Calculated properties

LDA run on MgZn3Pt6Si2 in R3m (remark: doubtful: it includes the strain energy of another functional's geometry) finished: energy of formation = -0.52 eV per atom
r2SCAN-L run on Ta3W4Cr intermetallic in P4/mmm, tetragonal (remark: doubtful: it includes the strain energy of another functional's geometry) finished: energy of formation = -0.02 eV per atom